[rev-vdW-DF2//r²SCAN+rVV10] Ru(0001) (clean surface), reaction Hf(MeCp)2Me(OMe) → Hf(MeCp)2(OMe)* + Me* (Hf(MeCp)2Me(OMe) = methoxo(methyl)bis(methylcyclopentadienyl)hafnium) at a full inhibitor layer of butylphosphonic acid (bound by BuPO3H2 → PC4H10O3* + ½ H2; 5.7 per nm²), 1.57 nm² cell (remark: not checked against measurements; a surface atom is drawn up, over an unknown barrier; the reference layer relaxed to a lower form; the top may be a constrained point on the way into the layer): saddle-point energy relative to the isolated reactants = 6.81 eV, ETS(inhibited) − ETS(uninhibited), each at its best site = 8.01 eV
[HSE06-D3(BJ)//r²SCAN+rVV10] non-crystalline SiO₂ with 4.1 surface OH groups per square nanometer, reaction [CHO2]* + HfCl4 → Cl* + [CHO2]HfCl3 at a full inhibitor layer of HCOOH (bound by HCOOH + OH* → CHO2* + H2O; 4.1 per nm²), 1.45 nm² cell (remark: not checked against measurements; from a constrained structure, not a true saddle; one patch of a glass that a learned potential made; the slab has a lower form): saddle-point energy relative to the isolated reactants = 0.10 eV, ΔE‡ (from the adsorbed state) = 1.38 eV
[r²SCAN+rVV10] a-Si₃N₄ with 4.3 NH₂/nm² and 4.3 NH/nm², reaction Mo(CO)6 → Mo(CO)5* + CO at a full inhibitor layer of butylamine (bound by BuNH2 → C4H11N*; 1.7 per nm²), 1.16 nm² cell (remark: not checked against measurements; its edge-sharing tetrahedra may be unusually reactive; one patch of a glass that a learned potential made; the reference layer relaxed to a lower form; the slab has a lower form): saddle-point energy relative to the isolated reactants = 0.47 eV, ΔE‡ (from the adsorbed state) = 1.06 eV, ETS(inhibited) − ETS(uninhibited), each at its best site = -0.07 eV, ΔE_rxn (separated reactants → adsorbed products) = -0.26 eV, reaction energy including product desorption, relative to the separated reactants = -0.01 eV
[optB88-vdW//r²SCAN+rVV10] bare Cu(111), reaction Ru(EtCp)2 → C14H17Ru* + H* (by C-H scission; Ru(EtCp)2 = bis(ethylcyclopentadienyl)ruthenium) at a full inhibitor layer of pyrrole (bound by pyrrole → C4H4N* + ½ H2; 4.0 per nm²), 1.48 nm² cell (remark: not checked against measurements): saddle-point energy relative to the isolated reactants = 0.72 eV, ΔE‡ (from the adsorbed state) = 1.96 eV, ETS(inhibited) − ETS(uninhibited), each at its best site = 0.54 eV
[rev-vdW-DF2//r²SCAN+rVV10] W(110) (clean surface), reaction Mo(CO)6 → Mo(CO)5* + CO* at a full inhibitor layer of butylphosphonic acid (bound by BuPO3H2 → PC4H10O3* + ½ H2; 5.4 per nm²), 1.48 nm² cell (remark: not checked against measurements; a structure isn't fully relaxed; an inhibitor lifts off the surface, over an unknown barrier; from a constrained structure, not a true saddle; includes a rearrangement of the surface; the inhibitors move aside, over an unknown barrier): saddle-point energy relative to the isolated reactants = 4.93 eV, ΔE‡ (from the adsorbed state) = 5.36 eV, ETS(inhibited) − ETS(uninhibited), each at its best site = 9.77 eV
[optB88-vdW//r²SCAN+rVV10] non-crystalline HfO₂ with 6.7 surface OH groups per square nanometer, reaction [CHO2]* + HfCp(NMe2)3 → NMe2* + [CHO2]Hf(C5H5)(NMe2)2* (HfCp(NMe2)3 = (cyclopentadienyl)tris(dimethylamido)hafnium) at a full inhibitor layer of HCOOH (bound by HCOOH + OH* → CHO2* + H2O; 6.7 per nm²), less one molecule per cell,, 1.19 nm² cell (remark: not checked against measurements; from a constrained structure, not a true saddle; one patch of a glass that a learned potential made; the top may be a constrained point on the way into the layer): saddle-point energy relative to the isolated reactants = -0.64 eV
[optB88-vdW//r²SCAN+rVV10] non-crystalline Al₂O₃ with 7.2 surface OH groups per square nanometer, reaction O-H* + AlMe2(OiPr) → O-AlMe(OiPr)* + CH4 (AlMe2(OiPr) = isopropoxodimethylaluminium) at a full inhibitor layer of aniline (bound by aniline + OH* → C6H6N* + H2O; 4.5 per nm²), 1.11 nm² cell (remark: not checked against measurements; one patch of a glass that a learned potential made; the slab has a lower form): saddle-point energy relative to the isolated reactants = 0.70 eV, ΔE‡ (from the adsorbed state) = 1.40 eV, ETS(inhibited) − ETS(uninhibited), each at its best site = 2.52 eV, reaction energy including product desorption, relative to the separated reactants = -1.20 eV
[r²SCAN on r²SCAN+rVV10 geometries] TiO₂ in non-crystalline form, reaction Ti-O + H2O → Ti-OH + H-O of one molecule with one Ti-O bond, at one 2.02 Å bond picked as typical, with the attacked Ti bonded to 6 O, and the leaving O to 3 Ti at angles of 101° and 138° to the bond (remark: barely checked against measurements; a learned potential made the glass; other bonds change too; probably about 0.2 eV too low, to judge by coupled cluster on molecules; the search is unsure in glasses with a metal; the attacked bond doesn't fully break; a higher saddle may lie on the way): energy of the transition state with respect to the separated reactants (free molecule and glass) = 1.69 eV
[optB88-vdW//r²SCAN+rVV10] TiN(100) (clean surface), reaction [C5HF6O2]* + Ru(tmm)(CO)3 → [C5HF6O2]Ru(tmm)(CO)2* + CO (Ru(tmm)(CO)3 = tricarbonyl(trimethylenemethane)ruthenium) at a full inhibitor layer of hexafluoroacetylacetone (enol) (bound by Hhfac → C5HO2F6* + ½ H2; 2.8 per nm²), less one molecule per cell,, 1.78 nm² cell (remark: not checked against measurements; a structure isn't fully relaxed; from a constrained structure, not a true saddle; its electronic state is in doubt): saddle-point energy relative to the isolated reactants = 2.45 eV, ΔE‡ (from the adsorbed state) = 3.25 eV